[r²SCAN+U and HSE06] AgNiFeF6 in P-31c: electronic permittivity = 2.49, ionic permittivity = 3.61, refractive index = 1.58, birefringence = 0.056, reflectance below the gap = 0.050, electronic polarisability = 9.72 Å³ per formula unit